* hexagonal NbWS2Se2 (space group P-6m2), biaxially strained by +2% in the (0001) plane, cell otherwise fixed: GFN1-xTB (tight binding) DOS within ~0.2 eV of EF 0.845 states/eV per atom, elastic strain energy 7.629 meV per atom, ⟨σ∥⟩ (tension positive) 3.303 GPa
* monoclinic ordered Sn0.25Si0.25Ge0.5 (space group Cm), +1% equibiaxial strain in (001): DFT (r2SCAN) distance from silicon to the furthest atom in its first coordination sphere 2.470 Å, out-of-plane strain normal to (001) -0.618 %
* orthorhombic ordered Ni2Hf0.5Zr0.5Si2 (space group Cmmm), -1% [010] uniaxial strain: DFT (PBEsol) calculated band gap 0.0 eV
* trigonal AlBP2 (space group P-3m1): PBE+D3(BJ) lattice parameter along the a axis 3.250 Å, unit-cell parameter c 12.48 Å, ρ_calc 2.901 g/cm^3, mean distance to the closest neighbouring atom 2.111 Å, minimum first-shell distance around B 1.932 Å, distance from boron to the furthest atom in its first coordination sphere 1.932 Å
* hexagonal lutetium sesquioxide: DFT (PBEsol) (remark: doubtful) mean distance to the closest neighbouring atom 2.210 Å, unit-cell parameter c 5.712 Å, mean Lu-site bond distance (CN = 7) 2.310 Å
* γ-phosphorus(V) nitride, under an applied pressure of 4 GPa: DFT (PBEsol) distance from phosphorus to the furthest atom in its first coordination sphere 1.740 Å, change in cell volume -3.321 %
* tetragonal HfZrNi6B (space group P4mm): vdW-DF-cx DOS within ~0.2 eV of EF 0.455 states/eV per atom
* Nb4SiSe4, two-dimensional crystal: DFT (PBEsol) mean distance to the closest neighbouring atom 2.578 Å, distance between the outermost atomic planes 6.944 Å, lattice parameter along the a axis 4.677 Å, unit-cell parameter b 9.819 Å, mean Se-site bond distance (CN = 4) 2.677 Å